## AgCl3Na2 (110) surface [I4/mmm, #139], film 11.1 angstroms in thickness
HSE06 results
surface energy γ: 0.1 J m-2

## TaS2 [R-3m], Ni substituting for Ta, 1 in 8
rVV10 results
lattice parameter along the a axis: 3.422 Å
unit cell dimension c: 35.69 Å
average bond length at the dopant site (6 nearest neighbors): 2.431 Å
ΔV_atom/V_atom: -0.356 %